SevenNet-0 (machine-learned potential) predicts that GeN8Si3Sn2 [Pm, #6] (uniaxially strained by -2.4% along [001]) has a volume of 12.9 Å³/atom. SevenNet-l3i5 (machine-learned potential) gives FISr [P63/mmc, #194] an energy of formation of -2.86 eV/atom. DFT (PBE) predicts that lithium thiophosphate [I-42m, #121] (-0.75% equibiaxial strain in (110)) has an energy relative to the unstrained cell of 0.378 meV/atom and a mean in-plane stress, positive in tension of -0.373 GPa. PET-OMat-S (machine-learned potential) predicts that Co2RhRu [Cmmm, #65] (-0.8% equibiaxial strain in (001)) has a volume of 12.2 Å³/atom. DFT (PBEsol) predicts that a sheet of TiSSe (on the lattice of HfSSe) has an ionization energy of 5.74 eV. SevenNet-0+D3(BJ) (machine-learned potential) predicts that Cd2MnTe4Zn [Cm, #8] (uniaxially strained by +3% along [100], zero transverse strain) has an energy relative to the unstrained cell of 5.266 meV/atom and a uniaxial stress, positive in tension of 1.724 GPa. rev-vdW-DF2 gives SnMgO2 [Cm] a mean electron mass of 0.45 m_e. DFT (PBEsol) predicts that copper niobium sulfide [P-43m, #215] (at the lattice parameters of Cu3VS4) has a mean distance to the nearest neighbour of 2.304 Å and a mean distance from the Nb site to its 4 nearest neighbours of 2.307 Å. GW (G0W0 from PBE) predicts that cubic perovskite RbPbCl3 [Pm-3m] (at 2 GPa) has a calculated band gap of 2.97 eV. PBE+D3(BJ) predicts that GeTeZr [P4/nmm, #129] (uniaxially strained by +2.4% along [001], zero transverse strain) has an energy relative to the unstrained cell of 3.925 meV/atom and a uniaxial stress, positive in tension of 2.742 GPa. DFT (PBEsol) gives KLiNb2O6 [C2, #5] (+1.6% equibiaxial strain in (001)) a volume of 14.2 Å³/atom. revPBE gives a sheet of HfZrSiGeTe8 (+2% uniaxial strain along a shortest lattice vector) an electron affinity of 3.93 eV. HSE06 hybrid DFT gives BNO4 [I-4] a calculated band gap of 8.81 eV. vdW-DF-C09 predicts that HgZnSSe [P3m1] (-0.5% biaxial strain in the (11-20) plane) (remark: doubtful: the gap is so narrow that the bands may be crossed or inverted) has a calculated smallest direct gap of 0.033 eV. SevenNet-l3i5 (machine-learned potential) gives PdAu [Imm2] an energy relative to the P4/nmm order of -32.78 meV/atom. LAK gives Mg3O4Zn [Cmmm, #65] (remark: doubtful: it includes the strain energy of another functional's geometry) an energy relative to the R-3m structure of -1.37 meV/atom.